DFT results

[r²SCAN] TiSi2 (titanium disilicide) (Cmcm, orthorhombic), Co_i defect (remark: not checked against measurements): solution energy of Co relative to bulk Co = -0.28 eV